Computed values

Formula, System, Method, Remark, Result
a-InGaZnO4 cooled at a rate of 270 × 10¹² K/s, "H atom (neighbours Zn at 1.59 Å (which has 3 O), Zn at 2.02 Å (4 O); nearest O at 2.65 and 2.66 Å) at interstitial H (charge -1; as H on metal; nearest metals Zn at 1.6 Å, Zn at 2.0 Å, In at 2.7 Å, Ga at 2.8 Å and Zn at 3.1 Å)", LAK on r2SCAN geometries, "such values missed their lab check, which had only other elements; a learned potential made the glass; usually not the lowest form at this charge; includes a lasting rearrangement of the glass", NQCC C_Q for ²H 0.057 MHz; electric field gradient asymmetry parameter 0.26
"SiOCH model surface of methylated a-SiO2 (2.8 Si-CH3/nm², 1.4 OH/nm²)", "reaction O-H* + hexyne → O-(hexyne·H)* (hexyne = 3-hexyne), 1.45 nm² slab cell, gas phase at 10 Pa", transition-state theory on optB88-vdW//r2SCAN+rVV10, r2SCAN+rVV10 missed its lab check on sticking probabilities; one patch of a glass that a learned potential made; the slab may have a lower form, "log10 of the net rate per site in s⁻¹ at 150 °C, ignoring competing reactions -11.9; log10 of the net rate per site in s⁻¹ at 250 °C, ignoring competing reactions -9.8; log10 of the net rate per site in s⁻¹ at 350 °C, ignoring competing reactions -8.4; log10 of the net rate per site in s⁻¹ at 450 °C, ignoring competing reactions -7.3"